Computed values

crystal; symmetry; case; theory; remark; result; measured
ordered Sn0.25Si0.75O2; C2, monoclinic; -; rigid-ion Morse (force field); -; frequency of the lowest Γ-point optical mode (negative values denote imaginary frequencies) 87.39 1/cm; -
Pt3IrSi4; Pm, monoclinic; under biaxial strain of -2.4% in the (010) plane; r2SCAN; -; "longest Ir bond length in the first coordination shell 2.928 Å; ε_zz (z normal to the (010) plane) 2.704 %"; -
NiKGeO4; Cc, monoclinic; -; PBE+U; -; volume per atom 16.4 Å^3/atom; -
TaBa2ScO6; Amm2, orthorhombic; -; r2SCAN; -; "density ρ 7.012 g/cm3; ⟨d_NN⟩ 2.152 Å; cell length a 8.316 Å; unit cell dimension b 5.825 Å; lattice constant c 5.833 Å; average nearest-neighbor distance at the 3-coordinate Ba site 2.802 Å"; -
Co2CuO3; I4/mmm, tetragonal; -; SevenNet-0 (machine-learned potential); "not the ground state; doubtful: it relaxed to a cell whose proportions differ from the given one's by over 8%"; frequency of the lowest Γ-point optical mode (negative values denote imaginary frequencies) 83.74 1/cm; -
rock-salt NaBr; Fm-3m; -; HSE03; -; computed VBM–CBM gap 5.18 eV; band gap = 7.5 eV (rock-salt, approximate)
MgCd4Zn3O8; Pm; -2.4% uniaxial strain along [001]; revTPSS; doubtful: the gap is so narrow that the bands may be inverted; m_e* 0.07 m0; -
ordered Pb2Si0.5Ge2.5; Imm2, orthorhombic; -; r2SCAN; -; "density ρ 6.851 g/cm3; ⟨d_NN⟩ 2.617 Å; cell length a 4.254 Å; unit cell dimension b 4.371 Å; lattice constant c 31.81 Å; average nearest-neighbor distance at the 4-coordinate Pb site 2.784 Å"; -
VTi3O8; Cm, monoclinic; (001)-plane biaxial strain: -3%, cell clamped out of plane; LDA; -; highest spin magnetic moment among all atomic sites 0.920 μB; -
SrBaTi2O6; Fm-3m; -; PBEsol; -; ΔH_f -3.24 eV/atom; -
rock-salt indium(III) antimonide; -; -; PBEsol; -; "density ρ 7.138 g/cm3; ⟨d_NN⟩ 3.019 Å; cell length a 6.038 Å; average nearest-neighbor distance at the 6-coordinate Sb site 3.019 Å"; InSb (F-43m): density = 5.775 g/cm³ (298 K)
LaRbSi4; Pmmm, orthorhombic; -; PBEsol; -; "cell length a 3.919 Å; unit cell dimension b 4.406 Å; lattice constant c 9.031 Å; density ρ 3.586 g/cm3; ⟨d_NN⟩ 2.686 Å"; -
titanium(IV) sulfide (TiS2); P-3m1, trigonal; -; optB88-vdW; without LO-TO splitting; highest phonon wavenumber at q = 0 (without LO–TO splitting) 362 1/cm; -
ordered Sn0.5Si0.5O2; I-4, tetragonal; in the GeSiO4 lattice; MS2; -; m_e* 0.53 m0; -
Ru2SrBaO6; Amm2, orthorhombic; under biaxial strain of -1.5% in the (100) plane; MACE-MPA-0 (machine-learned potential); -; volume per atom 13.0 Å^3/atom; -
delta2-molybdenum mononitride; -; at p = 7.5 GPa; PET-OMat-S (machine-learned potential); without LO-TO splitting; highest phonon wavenumber at q = 0 (without LO–TO splitting) 581 1/cm; -
fluorite cadmium(II) fluoride; -; (001)-plane biaxial strain: -3.6%, cell clamped out of plane; GW (G0W0@PBE); -; computed VBM–CBM gap 5.91 eV; unstrained CdF2 (Fm-3m): band gap = 8.0 eV (approximate value)
antifluorite Rb2Te; Fm-3m; -; PBE; without LO-TO splitting; highest phonon wavenumber at q = 0 (without LO–TO splitting) 78 1/cm; -
PbCdTi2; Pmmm, orthorhombic; -; PET-OMAD-S (machine-learned potential); without LO-TO splitting; highest phonon wavenumber at q = 0 (without LO–TO splitting) 218 1/cm; -
BiTlI4; Cmmm, orthorhombic; -; HSE06@PBE; -; computed minimum direct band gap 1.462 eV; -
lutetium trifluoride (LuF3); P-3m1, trigonal; +4.5% shear deformation between [1-100] and [11-20]; PET-MAD-S 1.6 (machine-learned potential); -; "strain energy E_s 4.880 meV atom⁻¹; shear stress component 2.571 GPa"; -
TlGaSeTe; Fmmm; -2% uniaxial strain along [100]; PBE; -; m_e* 0.41 m0; -
L12 PtFe3; Pm-3m, cubic; [001] axis strained by +2%, remaining dimensions unchanged; TPSS; -; computed VBM–CBM gap 0.00 eV; -
Re2S3Se; -; sheet; MS2; -; average DOS within approximately ±0.2 eV of the Fermi level 0.283 states/eV per atom; -
wurtzite GaAs; P63mc; -0.75% uniaxial strain along [0001]; GFN1-xTB (tight binding); -; frequency of the lowest Γ-point optical mode (negative values denote imaginary frequencies) 46.75 1/cm; -
LiCu6Cd; P4/mmm; -; PET-OMat-S (machine-learned potential); -; "arithmetic mean of the Voigt and Reuss shear moduli 27.79 GPa; polycrystalline Young's modulus (Hill) 76.40 GPa; elastic constant C11 128.9 GPa; elastic constant C12 81.91 GPa; elastic constant C13 97.08 GPa; elastic constant C33 107.1 GPa"; -
ScAlN2; P4/mmm; +1.6% biaxial strain in the (110) plane, other dimensions held; PBEsol; -; m_e* 0.21 m0; -
NbV; P21/m, monoclinic; -; PBEsol; -; average nearest-neighbor distance at the 14-coordinate V site 2.878 Å; -
ordered Ge0.25Si0.75O2; C2, monoclinic; under biaxial strain of +2% in the (001) plane; SevenNet-l3i5 (machine-learned potential); -; "strain energy E_s 2.010 meV atom⁻¹; average in-plane stress (tensile positive) 1.013 GPa"; -
TiZrHf2N4; Cm, monoclinic; -; LDA; -; average DOS within approximately ±0.2 eV of the Fermi level 0.355 states/eV per atom; -
CSi3; P3m1, trigonal; +2.4% [0001] uniaxial strain; PBE; -; volume per atom 15.2 Å^3/atom; -
Bi2MnSe2Te2; R3m, rhombohedral; under biaxial strain of +2% in the (0001) plane; PBE+D3(BJ); -; "cell length a 4.245 Å; lattice constant c 38.13 Å; density ρ 7.416 g/cm3; ⟨d_NN⟩ 2.887 Å; minimum distance from Bi to its nearest neighbors 2.883 Å; longest Bi bond length in the first coordination shell 3.231 Å"; -